{"formula": "a-SiO2 (4.1 OH/nm²)", "case": "reaction O-[C3H9Si]* + Hf(NEtMe)4 → O-Hf(NEtMe)3* + [C3H9Si]NEtMe (Hf(NEtMe)4 = tetrakis(ethylmethylamido)hafnium) at a full inhibitor layer of (dimethylamino)trimethylsilane (bound by SiMe3(NMe2) + H* → SiC3H9* + C2H7N; 2.8 per nm²), less one molecule per cell,, A = 1.45 nm², P = 10 Pa", "xc": "transition-state theory on rev-vdW-DF2//r2SCAN+rVV10", "remark": "not checked against measurements; one patch of a glass that a learned potential made; the slab has a lower form; with estimated vibrations", "log10 of the rate constant from the adsorbed state in s⁻¹ at 250 °C": -15.8}
{"formula": "aluminum–tungsten neutral-atom pair in isolation", "case": "lowest-lying state found, central collision (b = 0), energy in the centre-of-mass frame", "xc": "scalar-relativistic ωB97M-V", "remark": "not checked against measurements", "minimum interatomic separation R_min in a collision at 300 eV [angstrom]": 0.782, "minimum interatomic separation R_min in a collision at 1000 eV [angstrom]": 0.552, "minimum interatomic separation R_min in a collision at 3000 eV [angstrom]": 0.3838}
{"formula": "clean strained-Si (001) surface (2×1, +1.5% in-plane strain)", "case": "reaction SiH3CH3(g) → SiH2CH3* + H* (dissociative adsorption) at the two atoms of one dimer (bare Si and bare Si), slab model with a 2.44 nm² lateral cell", "xc": "r2SCAN+rVV10", "Si–Si distance for the bond formed in the reaction, in the product [angstrom]": 2.34, "H-Si internuclear distance across the new bond in the optimized product structure [angstrom]": 1.49}
{"formula": "clean GaAs(001) with the c(4×4)β reconstruction", "case": "reaction PH3(g) → PH2* + H* (dissociative adsorption) at the two atoms of one dimer (bare As and bare As), mid-block dimer, 1.28 nm² periodic cell", "xc": "rev-vdW-DF2//r2SCAN+rVV10", "remark": "r2SCAN+rVV10 missed its lab check on barriers", "barrier height referenced to the adsorbed state [eV]": 1.84, "transition-state energy relative to the separated reactants [eV]": 1.59, "overall reaction barrier, maximum energy rise from any state to a subsequent state [eV]": 1.84}
{"formula": "zinc-blende ZnS", "sg": "F-43m", "case": "H migration by the interstitial mechanism, path: the lowest for long-range travel, charge +1", "xc": "HSE06", "remark": "not checked against measurements", "ΔP_min, lowest principal value of the transition-state elastic dipole tensor less the orientational average of the ground-state one (P > 0 for expansion) [eV]": -6.6, "intermediate principal component of the activation elastic dipole, saddle point minus orientation-averaged ground state (positive if it expands the crystal) [eV]": -0.8, "largest eigenvalue of ΔP_ij = P_ij(saddle) − ⟨P_ij(ground state)⟩ averaged over orientations (positive for lattice expansion) [eV]": -0.8}
{"formula": "H3PO4-promoted hydrolytic cleavage of the Si–O bond of Si(NH2)(OH)2-OSiH3 (a cluster representing silicon oxynitride) in water", "case": "associative attack at 1 molar etchant, with 3 more water molecules included explicitly", "xc": "PBE0-D3(BJ)/SMD//B3LYP-D4", "remark": "this method missed its lab check; in ωB97M-V/SMD it lies below a neighboring minimum, so is no barrier from that side", "G_rel of the 2nd TS (H transfer, 25 °C, reference: reactants at infinite separation) [kJ/mol]": -5.1, "Gibbs free energy of TS3 (H transfer) relative to the separated reactants at 25 °C [kJ/mol]": 9.9}
{"formula": "an O vacancy near the interface of amorphous Al2O3 on amorphous InGa3Zn2O8", "case": "3.0 Å into the amorphous Al2O3 from interface 1, at a site bonded to 3 Al", "xc": "HSE06", "remark": "one site in one model", "integrated spin density in charge state 0 [μ_B]": 0.00, "closest Al–Al distance across the vacancy at charge 0 [angstrom]": 2.61}
{"formula": "amorphous InGaZnO4", "case": "reaction Zn-O + HF → Zn-F + H-O of one molecule with one Zn-O bond, at one 1.99 Å bond picked for a low product, with the attacked Zn bonded to 4 O, and the leaving O to 1 Ga, 1 Zn and 1 In at angles of 100° and 116° to the bond", "xc": "rev-vdW-DF2 on r2SCAN+rVV10 geometries", "remark": "the same calculation in r2SCAN+rVV10 missed its lab check on reaction energies; a learned potential made the glass; other bonds change too; the search is unsure in glasses with a metal; the molecule falls apart with no barrier; includes a lasting rearrangement of the glass", "overall reaction energy from the free gas molecule and guest-free glass to the product (negative if downhill) [eV]": -1.04}
{"formula": "amorphous InGaZnO_x (In/Ga/Zn molar ratio 3/1/1)", "case": "O atom (bonded to 2 In, 1 Ga and 1 Zn; 3.27 Å from the defect) at interstitial H (charge +1; as a hydroxyl; nearest metals Ga at 2.6 Å, In at 2.6 Å, In at 2.6 Å, In at 3.0 Å and Zn at 3.2 Å)", "xc": "r²SCAN", "remark": "not checked against measurements; a learned potential made the glass; without the cell's charged background, about 0.2 eV higher per unit of positive charge; with the core hole its sign may differ", "initial-state ΔBE(O 1s) vs. the O mean in the defect-free film [eV]": 0.49, "initial-state ΔBE(O 1s) vs. the same atom without the defect [eV]": 0.03}
{"formula": "fcc Cu(111) / 4 atomic planes of CsCl-type NiAl(110) / fcc Cu(111) junction", "case": "bottom-up layer order, 16:8:16 surface meshes in the common cell, largest strain 3.3%, in-plane misorientation of close-packed rows 10° between layers 1 and 2 and 10° between layers 2 and 3, crystal axes of the two leads aligned", "xc": "r²SCAN", "remark": "an idealized interface", "interlayer spacing between the lower Cu and the NiAl [angstrom]": 2.17, "min. Cu-Al interatomic distance, Cu/NiAl (bottom interface) [angstrom]": 2.37, "min. Cu-Ni interatomic distance, Cu/NiAl (bottom interface) [angstrom]": 2.37}
{"formula": "SiH3I on the Ni/Si-terminated NiSi(010) surface (b < a < c setting)", "xc": "r2SCAN+rVV10//rev-vdW-DF2", "remark": "the same calculation in rev-vdW-DF2 missed its lab check; some starts fell apart, so it may be short-lived", "E_ad (negative = bound) [eV]": -1.37, "formation energy referenced to gas-phase SiH4, HI and H2 [eV]": -2.06}
{"formula": "Cl substituting for Ti at the coincidence interface of C54 TiSi2(001) with Ti-terminated TiN(111)", "case": "one solute atom per 1.38 nm², matched at 7:19 surface cells, rotated by 4.2°, TiN strained by -3.1% and -3.6%, with a the shortest axis and c the longest", "xc": "r²SCAN", "remark": "not checked against measurements; an idealized interface, with no sites tried inside the TiN; the host has moments that may be an artifact; the interface was relaxed in a higher electronic state; the solute relaxes over 1 Å off that site", "impurity segregation energy at the most favourable site with respect to a substitutional lattice site in bulk TiSi2 (negative = exothermic) [eV]": -3.89}
{"formula": "zinc-blende GaP", "sg": "F-43m", "case": "Cl migration by the interstitial mechanism, path: the lowest for long-range travel, charge +1", "xc": "PBEsol", "remark": "a rival form or path lies close; not checked against measurements", "ΔP_min, lowest principal value of the transition-state elastic dipole tensor less the orientational average of the ground-state one (P > 0 for expansion) [eV]": -3.6, "intermediate principal component of the activation elastic dipole, saddle point minus orientation-averaged ground state (positive if it expands the crystal) [eV]": 4.3, "largest eigenvalue of ΔP_ij = P_ij(saddle) − ⟨P_ij(ground state)⟩ averaged over orientations (positive for lattice expansion) [eV]": 4.6}
{"formula": "the reaction NiCl* + H* → Ni* + HCl* on Ni(111)", "xc": "harmonic transition-state theory on RPBE//rev-vdW-DF2", "remark": "probably too high; only an estimate, as no saddle converged", "common logarithm of the rate constant of the forward reaction in s⁻¹ per site, at 200 °C and unit coverages": -1.5, "common logarithm of the rate constant of the forward reaction in s⁻¹ per site, at 300 °C and unit coverages": 1.5, "common logarithm of the rate constant of the forward reaction in s⁻¹ per site, at 400 °C and unit coverages": 3.7}
{"formula": "amorphous Al2O3 with 7.2 OH per nm²", "case": "reaction [C4H12NSi]* + Mo(PhEt)2 → [C4H12NSi]Mo(PhEt)* + PhEt (Mo(PhEt)2 = bis(ethylbenzene)molybdenum) at a full inhibitor layer of bis(dimethylamino)dimethylsilane (bound by SiMe2(NMe2)2 + H* → SiC4H12N* + C2H7N; 1.8 per nm²), less one molecule per cell,, 1.11 nm² cell", "xc": "optB88-vdW//r2SCAN+rVV10", "remark": "not checked against measurements; crowded by its periodic images; from a constrained structure, not a true saddle; one patch of a glass that a learned potential made; the slab has a lower form", "surface reaction barrier starting from the adsorbed state [eV]": 3.06}
{"formula": "the transition state of the gas-phase reaction MoF6 + Si(NH2)4 → Mo(NHSi(NH2)3)F5 + HF", "case": "singlet path; second reactant: a molecular model of an amino group; surface modeled: silicon nitride", "xc": "ωB97X-D3(BJ)", "forming H–F bond length [angstrom]": 1.06, "Mayer bond order between the bond-forming H and F atoms": 0.65}
{"formula": "(Y, P) co-doped rutile TiO2 with 1 Y and 1 P on Ti sites in 8 formula units", "case": "most stable configuration found, cell and ions fully relaxed, P1 symmetry, ideal rutile axes (a ≤ b)", "xc": "PBEsol", "remark": "the same calculation in PBEsol on the r2SCAN+rVV10 structure missed its lab check", "high-frequency dielectric constant along a": 5.47, "b-axis optical permittivity": 5.72, "high-frequency relative permittivity parallel to the c axis": 6.40}
{"formula": "gas-phase reaction InCl2(OH) → InCl(OH) + Cl", "xc": "a collision-limit estimate on r2SCAN-D4//PBE0-D3(BJ)", "remark": "not checked against measurements", "log10 of the upper limit to the high-pressure-limit rate constant (s⁻¹) at 200 °C": -22.5, "log10 of the upper limit to the high-pressure-limit rate constant (s⁻¹) at 300 °C": -15.6, "log10 of the upper limit to the high-pressure-limit rate constant (s⁻¹) at 400 °C": -10.8}
{"formula": "tetragonal SrTiO3", "case": "Y at the Ti position, charge -1, atom: O with 1 Ti at 1.85 Å, 1 Y at 2.14 Å and 4 Sr at 2.55 to 3.13 Å, 2.1 Å from the defect", "xc": "r2SCAN ΔSCF", "remark": "such values missed their lab check", "O 1s core-level shift relative to the same site in the perfect crystal [eV]": -0.06, "O 1s core-level binding energy shift relative to the average over O sites in the perfect crystal [eV]": -0.05, "O 1s BE shift due to initial-state effects, relative to the same lattice site in the pristine bulk [eV]": -0.23, "final-state relaxation contribution to the O 1s BE shift from the perfect-lattice value at the same site [eV]": 0.17}
{"formula": "vacancy of B beside an adatom of H in free-standing monolayer h-BN", "xc": "HSE06", "remark": "a charge is only barely stable", "stable charge state at midgap Fermi level [e]": -1, "most positive stable charge state [e]": 0.00, "q_min (stable charge states) [e]": -2}
{"formula": "bare (110) face of RuAl", "case": "surface Ru atom (bonded to 6 Al and 4 Ru, and to Cl of the adsorbate; 0.1 Å above the adsorbate-free surface's top heavy atom; one of 2 alike) beside reacted SiH2Cl2 (split into ClSi (on Ru), 2 × H (on Ru) and Cl (on Al and Ru)), surface coverage 1.00 nm⁻²", "xc": "r2SCAN+rVV10", "remark": "other products may be lower", "minimum Ru–Al bond length [angstrom]": 2.52, "largest bond length d(Ru–Al) [angstrom]": 2.66, "smallest bond length d(Ru–Ru) [angstrom]": 2.95, "longest Ru–Ru bond length [angstrom]": 3.03, "Ru–Cl bond length to the adsorbate [angstrom]": 2.48}
{"formula": "amorphous InGaZnO_x (In/Ga/Zn molar ratio 5/1/3)", "case": "O atom (bonded to 1 In, 1 Ga and 1 Zn; 2.99 Å from the defect) at interstitial H (charge -1; as a hydroxyl; nearest metals Zn at 2.5 Å, Zn at 2.6 Å, Zn at 2.6 Å, In at 2.9 Å and In at 2.9 Å)", "xc": "LAK on r2SCAN geometries", "remark": "such values missed their lab check; a learned potential made the glass; metals trap two of the electrons, and in HSE06 such forms are almost never as stable as charge +1; includes a lasting rearrangement of the glass", "¹⁷O C_Q [MHz]": 4.27}
{"formula": "gas-phase dissociative electron attachment e⁻ + TaCl4(dmae) → TaCl3(dmae)⁻ + Cl", "case": "dmae: 2-dimethylaminoethoxo", "xc": "PBE0-D3(BJ)//ωB97X-D3(BJ)", "remark": "not checked against measurements", "thermochemical onset at 0 K [eV]": 2.99}
{"formula": "the reaction cyclo[CCCH2CH2CHCHCH2CH2]* + O* → cyclo[CCCH2CH2CHCHCH2CH]* + OH* on Ru(0001)", "xc": "harmonic transition-state theory on RPBE//rev-vdW-DF2", "common logarithm of the rate constant of the forward reaction in s⁻¹ per site, at 200 °C and unit coverages": -2.3, "common logarithm of the rate constant of the forward reaction in s⁻¹ per site, at 300 °C and unit coverages": 0.4, "common logarithm of the rate constant of the forward reaction in s⁻¹ per site, at 400 °C and unit coverages": 2.3, "log10 of the backward rate constant in site⁻¹ s⁻¹ at 300 °C and unit coverages": 4.3}